Crystal, Symmetry, Case, lab value, Functional, Result
Cd5TeS4, I-4m2, neutral sulfur monovacancy, -, r2SCAN+rVV10, total magnetic moment change ΔM upon vacancy formation 0.00 Bohr magnetons
Y4AsTe3, Cmmm, compare: mixture, -, DFT (LDA), DFT-LDA bandgap Eg 0.00 eV
BeO, F-43m, -, "BeO (P63mc): band gap = 10.59 eV (ground-state structure, not zinc-blende)", DFT-HSE06, calculated minimum direct energy gap 9.47 eV
CaNi4O8, R-3m, -, -, r2SCAN+U+rVV10, crystal elongation from the Wulff construction 1; Wulff shape flatness 1.07; mean surface energy of the equilibrium morphology 1.15 J m⁻²; nanoparticle formation energy (size 5 nm) -1.125 eV per atom; equilibrium crystal shape (ECS) sphericity Ψ 0.90